First-principles data

Compound; Case; Theory; Remark; Binding energy Eb of the oxygen 1s level with respect to the vacuum level of the surface without adsorbates (calibrated to one measured line) [eV]; ΔEB(O 1s) relative to the substrate line [eV]
α-cristobalite SiO2(101) with 4.9 Q³ silanols/nm²; "surface O atom (bonded to Si, and to Sb of the adsorbate; 0.3 Å below the adsorbate-free surface's top heavy atom) beside the adsorbed product of the step O-Sb(NMe2)2* + H → O-Sb(NMe2)* + HNMe2 (earlier: Sb(NMe2)3 binds at O-H and loses NMe2 as HNMe2), coverage 0.61 per nm²"; HSE06 ΔSCF on r2SCAN+rVV10 geometries; "its lab check passed, but had no case like this; the product may have lower forms; less sure, as electrons probably drifted into a level that the hole pulls down"; 536.72; -1.23